Computed values

Os substituting for Ru in YRu4P2 (P42/mnm) (1 in 16) was studied in HSE06, where its electronic DOS in a window of about ±0.4 eV centered on the Fermi energy equals 0.509 states/eV per atom.
Within r2SCAN, Co2PdSi2 (P4/mbm) is found to have a lattice parameter a of 6.625 Å and a cell parameter along the c axis of 2.625 Å.
orthorhombic CdBeSe2 (Pmn21) was studied in HSE06, where its lattice parameter a equals 3.920 Å, its b-axis lattice constant equals 8.085 Å, its cell parameter along the c axis equals 5.613 Å, its density ρ equals 5.215 g/cm³, its mean nearest-neighbor separation equals 2.324 Å and its min. internuclear distance equals 2.214 Å.
Within WC, hexagonal CsBrF2 (P63/mmc) (remark: doubtful: it includes the strain energy of another functional's geometry) is found to have a ΔEf of -1.83 eV/atom.